{"compound": "heavily doped GaSb (F-43m) with 3.12% substitution of Ga by Hg ([Hg] = 5.5×10²⁰ cm⁻³)", "system": "ordered neutral dopants, r2SCAN+rVV10 lattice parameters of the pristine host, spin-orbit coupling neglected", "method": "TASK on r2SCAN geometries", "remark": "the same calculation in HSE06 missed its lab check", "energy upshift ΔE of the fundamental absorption edge [eV]": 0.411, "optical effective mass of holes m*_opt [mₑ]": 0.309, "ħω_p [eV]": 1.57}